SevenNet-l3i5 (machine-learned potential) predicts that WCu5Al4 (P4/mmm) (remark: doubtful: it relaxed to a cell whose proportions differ from the given one's by over 8%; without LO-TO splitting) has a highest zone-center phonon frequency of 242 cm⁻¹. PBEsol predicts that TaMo3S4Se4 (P3m1) (remark: doubtful: it includes the strain energy of another functional's geometry) has a formation energy of -0.84 eV per atom. r2SCAN gives LaNi3Si (P4mm) a density of states within about 0.2 eV of the Fermi level of 0.786 states/eV per atom, a Drude plasma energy (mean over directions) of 3.564 eV, a Drude plasma energy (in the basal plane) of 3.528 eV, a Drude plasma energy (along c) of 3.637 eV, a resistivity times mean free path, ρλ (mean over directions) of 13.03 10⁻¹⁶ Ω m² and a resistivity times mean free path, ρλ (in the basal plane) of 12.45 10⁻¹⁶ Ω m². rMS-RPBEl gives InSnSe3 (P-31m) a computed band gap of 0.34 eV. r2SCAN gives Hg3Se2Te (Imm2) a lowest optical phonon at the zone centre (negative if imaginary) of 17.69 cm⁻¹. PBEsol gives RbK2LaBr6 (R3) a static dielectric constant of 5.7. MACE-MPA-0 (machine-learned potential) predicts that Nb2W3C2N3 (P-6m2) has a shear modulus (Hill average) of 113.1 GPa, a Young's modulus (Hill average) of 303.9 GPa, an elastic constant C11 of 506.7 GPa, an elastic constant C12 of 255.1 GPa, an elastic constant C13 of 198.5 GPa and an elastic constant C33 of 606.4 GPa. r2SCAN gives TiTe2 (P63mc) (under biaxial strain of +3% in the (0001) plane) a density of states within about 0.2 eV of the Fermi level of 0.460 states/eV per atom. r2SCAN gives Zn2HgSTe2 (Imm2) a volume of 27.5 Å³ per atom. vdW-DF3-opt1 predicts that Be3ZnSe4 (P-43m) (pressure: 2.5 GPa) has a volume of 17.8 Å³ per atom. MACE-MPA-0 (machine-learned potential) predicts that In5NP2As2 (R3m) (-2.4% biaxial strain in the (0001) plane) (remark: without LO-TO splitting) has a highest zone-center phonon frequency of 508 cm⁻¹. When unstrained SiC (cubic, F-43m) is measured, the smallest direct gap is 6.0 eV (300 K). LDA predicts that SiC (C2/m) (-3.6% uniaxial strain along [100]) (remark: doubtful: the gap is so narrow that the bands may be crossed or inverted) has a computed smallest direct gap of 0.740 eV. PBEsol predicts that ordered Hf0.75Zr0.25GeSb (I4mm) (pressure: 1 GPa) has a density of states within about 0.4 eV of the Fermi level of 0.336 states/eV per atom. rev-vdW-DF2 gives GaBNAs (P-6m2) (under biaxial strain of -1% in the (0001) plane) (remark: without LO-TO splitting) a highest zone-center phonon frequency of 942 cm⁻¹. HISS gives ordered In0.6Ga0.4As0.8Sb0.2 (R3m) (pressure: 3 GPa) a volume of 25.7 Å³ per atom. GAM predicts that Ta5Mo2 (R-3m) has a density of states within about 0.2 eV of the Fermi level of 0.978 states/eV per atom.